Calculations on BaCoRhAs2 (I-4m2, No. 119) with AM05 (remark: doubtful: it includes the strain energy of another functional's geometry) yield an E_f of -0.7 eV per atom.
Calculations on PtAuAg2 (R3m) with MACE-MPA-0 (machine-learned potential) yield a Hill-averaged shear modulus GH of 36.10 GPa, an isotropic Young's modulus in the Voigt–Reuss–Hill (VRH) scheme of 99.02 GPa, a second-order elastic constant C11 of 199.7 GPa, a second-order elastic constant C12 of 105.6 GPa, a second-order elastic constant C13 of 89.70 GPa and a second-order elastic constant C33 of 187.7 GPa.